Computed values

* non-crystalline InGaZnO4, O atom (bonded to 3 In at 2.07 to 2.18 Å), pristine, quenched model 2: r2SCAN with semicore states (remark: such values missed their lab check; a learned potential made the glass) ¹⁷O NMR quadrupolar coupling parameter C_Q 6.20 MHz